Pd2AgCu3 (I4/mmm) | DFT (PBEsol) | bulk modulus B0 169 GPa
CoIrAl (F-43m) | PET-OMat-S (machine-learned potential) | bulk modulus B0 151 GPa
CuMg2Zr (I4/mmm) | PET-OMat-S (machine-learned potential) | bulk modulus B0 67 GPa
C6H9TlF3NO (P21/c) | r2SCAN+D3(BJ) | bulk modulus B0 13 GPa
AuO6Sb3 (P2/m) | DFT (PBEsol) | bulk modulus B0 81 GPa
RuTi2O6 (P312) | SevenNet-l3i5 (machine-learned potential) | bulk modulus B0 213 GPa
A15 wolfram | HSE06 hybrid DFT | bulk modulus B0 324 GPa; vs measured: W (bcc, Im-3m): bulk modulus 311 GPa (single crystal, 300 K, adiabatic)
V2CoNi3 (P4/mmm) | PET-OMat-S (machine-learned potential) | bulk modulus B0 195 GPa
Ag6CaGe2 (P4/mmm) | DFT (PBEsol) | bulk modulus B0 92 GPa
Ti3SiGe (Cmcm) | DFT (PBEsol) | bulk modulus B0 132 GPa
CdCoNi2 (P4/mmm) | r2SCAN meta-GGA | bulk modulus B0 158 GPa
IrNi (Pm-3m) | r2SCAN meta-GGA | bulk modulus B0 304 GPa
CaBeSbH (P3m1) | SevenNet-0 (machine-learned potential) | bulk modulus B0 49 GPa
Cl3FeRb (Pm-3m) | DFT (PBEsol) | bulk modulus B0 42 GPa
L12 AgCu3 (Pm-3m), on the lattice of PdCu3 | r2SCAN meta-GGA | bulk modulus B0 179 GPa
BeGeNa2O4 (I-4) | r2SCAN meta-GGA | bulk modulus B0 91 GPa